crystal  space group  system  theory  remark  E<sub>surf</sub> [J/m²]
beta-Ga<sub>2</sub>O<sub>3</sub>  C2/m  (100) slab, d<sub>slab</sub> = 17.9 Å  PBE+D3  doubtful: it includes the strain energy of another functional's geometry  0.79